Computed values

With DFT (PBEsol), we obtain for orthorhombic CdLi₂GeSe₂Te₂ (space group Fmm2) a computed lowest direct band-gap energy E_dir of 0.495 eV.
Calculations on monoclinic palladium platinum cadmium oxide Pd₂PtCd₂O₈ (space group C2/m) (constrained to the Pd₂PtZn₂O₈ lattice) with HSE12 yield a computed band gap of 3.25 eV.
With HISS, we obtain for HfFe2Al (space group Fm-3m) a computed band gap of 0.00 eV.
With PET-OMat-S (machine-learned potential), we obtain for monoclinic Al₃Cu₂CoTiScLi (space group Pm) a formation enthalpy of -0.34 eV atom⁻¹.
Calculations on C12H16NiO2Se8 (space group P-1) (on the lattice of C12H16NiO2S8) with r²SCAN+D3(BJ) (remark: doubtful) yield a harmonic average of the effective mass of holes over crystal directions of 1.873 m_0.
Calculations on tetragonal indium tin fluoride In₂SnF₄ (space group I4/mmm) with r²SCAN+rVV10 yield a harmonic average of the effective mass of holes over crystal directions of 1.039 m_0 and a median energy of optical transitions of 3.514 eV.
With optB88-vdW, we obtain for cubic iron arsenide Fe₃As (space group Pm-3n) a computed band gap of 0.00 eV.
Calculations on tetragonal TaNbAu₈ intermetallic (space group P4/m) with r²SCAN+SOC (remark: doubtful: it includes the strain energy of another functional's geometry) yield a formation enthalpy of -0.03 eV atom⁻¹.
Calculations on keatite (SiO₂) (uniaxial [110] strain of -4.5%) with TASK yield a computed band gap of 8.64 eV. Measurements on unstrained SiO2 (amorphous, fused silica) find a band gap of 9.0 eV (298 K).
With PET-OMat-S (machine-learned potential), we obtain for cubic TaW₂Rh intermetallic (space group Fm-3m) a formation enthalpy of 0.18 eV atom⁻¹.
With DFT (PBEsol), we obtain for TaCo2Al5 (space group I4/mmm) a bulk modulus of 157 GPa.
With MS-PBEl, we obtain for monoclinic Mg₂Au₃Ag₄ intermetallic (space group C2/m) a density of states N(E) averaged over approximately EF ± 0.2 eV of 0.236 states/eV per atom.
With MACE-MPA-0 (machine-learned potential), we obtain for orthorhombic Co₁₃Fe₃ intermetallic (space group Amm2) a formation enthalpy of 0.02 eV atom⁻¹.
Calculations on rhombohedral ZnCd₃STe₃ (space group R3m) with HSE06 hybrid DFT (remark: doubtful: it includes the strain energy of another functional's geometry) yield a formation enthalpy of -0.59 eV atom⁻¹.
With HSEsol, we obtain for rhombohedral magnesium vanadium bromide MgVBr₆ (space group R-3) (remark: doubtful: the run may have ended in a false, metastable or unconverged electronic or spin state) a computed band gap of 0.00 eV.
Calculations on orthorhombic GaMnZr₂Hf₃Sb₂ (space group Amm2) (magnetic moments reversed on every other (001) plane) with r2SCAN meta-GGA yield a cell volume per atom of 21.4 A^3/atom.
With HSE03, we obtain for Sn5Si3Ge2 (space group Cm) a cell volume per atom of 27.7 A^3/atom.
With SevenNet-0 (machine-learned potential), we obtain for hexagonal Hf₃Co₂Ag₃ intermetallic (space group P-62m) a wavenumber of the lowest-lying optical phonon at the Brillouin zone centre (negative if imaginary) of 67.08 cm-1.
Calculations on tetragonal PtAg₃ intermetallic (space group I4/mmm) with r2SCAN meta-GGA yield a lattice constant a of 4.088 Å, a cell parameter along the c axis of 7.966 Å, a density ρ of 12.94 g/cc, an average distance from each atom to its closest neighbor of 2.854 Å and a d_min(Pt–any atom) of 2.854 Å.
Calculations on trigonal lead molybdenum fluoride PbMoF₆ (space group P312) (uniaxial [0001] strain of -3%) with DFT-LDA yield a magnetic moment of 0.25 μB/atom.
With Stillinger-Weber (force field), we obtain for monoclinic HgCd₂S₂Te (space group Cm) a GH of 26.87 GPa, an E_VRH of 69.33 GPa, a νH of 0.290, a longitudinal wave speed cL in a polycrystal of 3.834 km s⁻¹, a vt (polycrystal) of 2.084 km s⁻¹ and a Debye temperature derived from elastic moduli of 229.0 K.
With DFT (PBEsol), we obtain for monoclinic CdSr₂O₂I₂ (space group C2/m) a computed band gap of 2.86 eV.
With r²SCANh, we obtain for calcium ferrite-type Al₂CaO₄ ((001)-plane biaxial strain: +1.5%) a computed band gap of 6.55 eV.
With HSE06 hybrid DFT, we obtain for monoclinic Zr₂SSe₃ (space group Pm) a computed band gap of 1.10 eV.
Calculations on monoclinic Y₂OIBr (space group C2/m) with r²SCAN+D3(BJ) yield a formation enthalpy of -2.51 eV atom⁻¹.
Calculations on tetragonal Mg₂Ba₂Sb₂O (space group I4/mmm) with N12 yield a computed band gap of 0.00 eV.
Calculations on orthorhombic Pt₂CuAl intermetallic (space group Pmmm) with r²SCAN+D3(BJ)-ATM yield a cell volume per atom of 13.7 A^3/atom.
Calculations on monoclinic Ag₂MgSiOSe₃ (space group Cm) with OFR2 yield a cell volume per atom of 21.0 A^3/atom.
Calculations on orthorhombic NbV₅ intermetallic (space group Cmmm) ((001)-plane biaxial strain: -0.5%) with PET-OMAD-S (machine-learned potential) yield a total energy per atom referenced to zero strain of 0.427 meV/atom and an average in-plane stress (σxx + σyy)/2 (tensile > 0) of -0.996 GPa.
With r2SCAN meta-GGA, we obtain for rhombohedral indium aluminum phosphide In₃Al₂P₅ (space group R3m) a density ρ of 3.906 g/cc, an average distance from each atom to its closest neighbor of 2.436 Å, a lattice constant a of 4.049 Å, a cell parameter along the c axis of 49.70 Å and an average distance from the P site to its 4 nearest neighbors of 2.483 Å.
Calculations on Ni5Co2SiGe3 (space group P3m1) (+3.6% shear strain between [1-100] and [11-20]) with MACE-MPA-0 (machine-learned potential) yield a total energy per atom referenced to zero strain of 2.292 meV/atom and a σ_shear of 1.664 GPa.
Calculations on SrTlO6Br (space group P312) with optB88-vdW (remark: doubtful) yield a harmonic average of the effective mass of holes over crystal directions of 4.967 m_0.